Simulation summary

Crystal, Case, Method, Shortest P-Ni distance from the solute [Å], Shortest P-Al distance from the solute [Å], Bader charge of the P solute [e], Voronoi volume of the P solute [Å³]
P substituting for Al at the Σ5 (210)[001] symmetric tilt grain boundary in NiAl with the CsCl structure, "solute at its minimum-energy site, area per solute 0.73 nm²", r²SCAN, 2.25, 2.78, -0.60, 12.4